DFT results

At the PBE+U level, monoclinic Co4ZnO7 (No. 15) shows a lattice constant a of 12.81 Å, a lattice constant b of 9.012 Å, a lattice constant c of 5.442 Å and a β of the conventional cell of 107.0 °.
At the GGA-PBE level, rhombohedral Ti8O13 (No. 148) shows a lattice constant a of 7.780 Å, a lattice constant c of 14.06 Å, a density of 3.995 g/cm³ and a mean distance to the nearest neighbour of 1.949 Å.
At the PBE+U level, monoclinic NbV3Li2O8 (No. 9) shows a lattice constant a of 6.016 Å, a lattice constant b of 10.41 Å, a lattice constant c of 9.755 Å and a β of the conventional cell of 90.30 °.
According to GGA-PBEsol, cubic ScTlK2Br6 (No. 225) (at 2 GPa) has a lattice constant a of 11.07 Å, a density of 3.950 g/cm³, a mean distance to the nearest neighbour of 2.884 Å, a shortest distance from K to its first shell of neighbours of 3.919 Å, a longest distance from K to its first shell of neighbours of 3.919 Å and a change in volume of -8.184 %.
According to GGA-PBE, orthorhombic AlInAsSb (No. 25) (+2.4% biaxial strain in the (001) plane) has a lattice constant a of 4.449 Å, a lattice constant b of 4.492 Å, a lattice constant c of 6.031 Å, a density of 4.662 g/cm³, a mean distance to the nearest neighbour of 2.636 Å and a shortest distance from As to its first shell of neighbours of 2.571 Å.
According to r2SCAN+D3(BJ), hexagonal AlB3N4 (No. 187) (at 2 GPa) has a lattice constant a of 2.689 Å, a lattice constant c of 12.91 Å, a density of 2.370 g/cm³, a mean distance to the nearest neighbour of 1.553 Å, a shortest distance from B to its first shell of neighbours of 1.553 Å and a longest distance from B to its first shell of neighbours of 1.553 Å.
At the PBE+D3(BJ) level, monoclinic ReMoS4 (No. 8) (+2.4% uniaxial strain along [010]) shows a lattice constant a of 12.03 Å, a lattice constant b of 3.194 Å, a lattice constant c of 5.429 Å, a density of 6.602 g/cm³, a mean distance to the nearest neighbour of 2.386 Å and a shortest distance from S to its first shell of neighbours of 2.365 Å.
At the GGA-PBEsol level, Sr2MnFeO6 (P4/mmm) shows a lattice constant a of 3.793 Å, a lattice constant c of 7.597 Å, a density of 5.804 g/cm³, a mean distance to the nearest neighbour of 2.052 Å, a shortest distance from O to its first shell of neighbours of 1.892 Å and a longest distance from O to its first shell of neighbours of 1.906 Å.
According to GGA-PBE, orthorhombic Hf3P2Se2S (No. 38) (at 6 GPa) has a lattice constant a of 3.430 Å, a lattice constant b of 12.40 Å, a lattice constant c of 7.222 Å, a density of 8.510 g/cm³, a mean distance to the nearest neighbour of 2.557 Å and a shortest distance from Se to its first shell of neighbours of 2.559 Å.
At the GGA-PBE level, cubic HfPbO3 (started as Pm-3m) shows a lattice constant a of 4.164 Å, a density of 9.976 g/cm³, a mean distance to the nearest neighbour of 2.254 Å and a shortest distance from Pb to another atom of 2.944 Å.
At the GGA-PBEsol level, double perovskite OsCdBa2O6 (at 3 GPa) shows a lattice constant a of 8.221 Å, a density of 8.048 g/cm³, a mean distance to the nearest neighbour of 2.138 Å and a mean distance from the Cd site to its 6 nearest neighbours of 2.203 Å. In the lab, OsCdBa2O6 (double perovskite, Fm-3m) at ambient pressure shows a = 8.363 Å.
At the GGA-PBE level, rhombohedral TiZrGe2 (No. 166) (-0.8% uniaxial strain along [0001]) shows a lattice constant a of 3.828 Å, a lattice constant c of 17.96 Å, a density of 6.215 g/cm³, a mean distance to the nearest neighbour of 2.640 Å, a shortest distance from Ti to its first shell of neighbours of 2.610 Å and a longest distance from Ti to its first shell of neighbours of 2.610 Å.
At the rev-vdW-DF2 level, hexagonal WNbTe4 (No. 187) (+1% uniaxial strain along [1-100]) shows a lattice constant a of 3.626 Å, a lattice constant c of 13.85 Å, a density of 8.341 g/cm³, a mean distance to the nearest neighbour of 2.770 Å, a shortest distance from Nb to its first shell of neighbours of 2.793 Å and a longest distance from Nb to its first shell of neighbours of 2.800 Å.
According to GGA-PBEsol, monoclinic Al2Ga3BN6 (No. 8) (at 2 GPa) has a lattice constant a of 11.20 Å, a lattice constant b of 3.044 Å, a lattice constant c of 7.307 Å, a density of 4.952 g/cm³, a mean distance to the nearest neighbour of 1.791 Å and a shortest distance from B to its first shell of neighbours of 1.606 Å.
At the GGA-PBE level, tetragonal WHfO5 (No. 107) (at 3 GPa) (remark: doubtful) shows a lattice constant a of 5.313 Å and a mean distance from the Hf site to its 5 nearest neighbours of 2.013 Å.
According to GGA-PBE, orthorhombic TaZr2TiSi4 (No. 25) (+1.6% uniaxial strain along [010]) has a lattice constant a of 3.725 Å, a lattice constant b of 7.724 Å, a lattice constant c of 4.647 Å, a density of 6.503 g/cm³, a mean distance to the nearest neighbour of 2.648 Å and a shortest distance from Si to its first shell of neighbours of 2.598 Å.
At the GGA-PBE level, hexagonal TiCsCl3 (No. 194) (-1% biaxial strain in the (0001) plane) shows a lattice constant a of 7.565 Å, a lattice constant c of 5.678 Å, a density of 3.389 g/cm³, a mean distance to the nearest neighbour of 2.745 Å, a shortest distance from Cs to its first shell of neighbours of 3.644 Å and a longest distance from Cs to its first shell of neighbours of 3.784 Å.
According to r²SCAN, hexagonal AlGaSc2O6 (No. 187) (-2.25% uniaxial strain along [1-100]) has a lattice constant a of 3.207 Å, a lattice constant c of 11.71 Å, a density of 4.432 g/cm³, a mean distance to the nearest neighbour of 1.931 Å, a shortest distance from O to its first shell of neighbours of 1.857 Å and a longest distance from O to its first shell of neighbours of 2.134 Å.
At the GGA-PBE level, tetragonal GaScLa2O6 (No. 123) shows a lattice constant a of 4.020 Å, a lattice constant c of 7.914 Å, a density of 6.342 g/cm³ and a mean distance to the nearest neighbour of 2.133 Å.
At the rev-vdW-DF2 level, h-BN (-3% uniaxial strain along [1-100]) shows a lattice constant a of 2.460 Å, a lattice constant c of 6.569 Å, a density of 2.350 g/cm³, a mean distance to the nearest neighbour of 1.420 Å, a shortest distance from B to its first shell of neighbours of 1.420 Å and a longest distance from B to its first shell of neighbours of 1.441 Å. As measured, unstrained BN (hexagonal (h-BN), P63/mmc) has a = 2.504, c = 6.661 Å. As measured, unstrained BN (layered, graphite-like, P63/mmc) has a density of 2.25 g/cm³.
At the GGA-PBEsol level, rhombohedral InZnScO4 (No. 160) shows a lattice constant a of 3.395 Å, a lattice constant c of 26.38 Å, a density of 5.471 g/cm³ and a mean distance to the nearest neighbour of 2.025 Å.
According to GGA-PBEsol, CuZnO2 (P3m1) has a lattice constant a of 3.178 Å, a lattice constant c of 5.252 Å, a density of 5.818 g/cm³ and a mean distance to the nearest neighbour of 1.937 Å.
According to r²SCAN, cubic Cu2O (No. 224) has a lattice constant a of 4.257 Å, a density of 6.161 g/cm³ and a mean distance to the nearest neighbour of 1.843 Å. In the lab, it shows a = 4.27 Å (cuprite, 299 K) and a density of 6 g/cm³ (cubic).
According to r²SCAN, monoclinic PbTeO3 (No. 11) (+2% uniaxial strain along [010]) has a lattice constant a of 4.343 Å, a lattice constant b of 5.763 Å, a lattice constant c of 7.128 Å, a density of 7.155 g/cm³, a mean distance to the nearest neighbour of 2.004 Å and a shortest distance from Pb to its first shell of neighbours of 2.486 Å. Measurements on unstrained PbTeO3 (tetragonal) find a density of 7.59 g/cm³ (calculated from X-ray cell).